DFT results

compound; symmetry; case; theory; result
ZrWMo4N6; No. 156; external pressure of 8 GPa; DFT (PBEsol); volume 9.9 Å³ per atom
GeSn2ZnO4; No. 44; external pressure of 3 GPa; rev-vdW-DF2; electron effective mass 0.36 electron masses
MgCuPI; R3m; -; DFT-LDA; magnetic moment 0.00 μB per atom
Zr6GaAl5; C2/m; -; DFT-LDA; computed band gap 0.00 eV